DFT results

When Pb3ZnSi5O14 in P321 is calculated with DFT-r2SCAN, the net moment is 0.00 μB/atom. We ran r2SCAN+D4 on tetragonal Si(SO4)2 in P-4 and found that its net moment is 0.00 μB/atom. When Cd2SnS4 in I-42m is calculated with HSE06+D3, the net moment is 0.00 μB/atom. We ran DFT-r2SCAN on SrGeSi3O9 in P-6c2 and found that its net moment is 0.00 μB/atom. We ran DFT-r2SCAN on rhombohedral PrAlH6 in R-3m (remark: 4f moments left out) and found that its net moment is 0.00 μB/atom. We ran DFT-r2SCAN on tetragonal KIr2B2H in I4mm and found that its net moment is 0.00 μB/atom. When rhombohedral LiCd7PdRh15O32 in R3m is calculated with DFT-r2SCAN, the net moment is 0.00 μB/atom. We ran r2SCAN+rVV10 on tetragonal Sr12O11 in P4/mmm and found that its net moment is 0.00 μB/atom.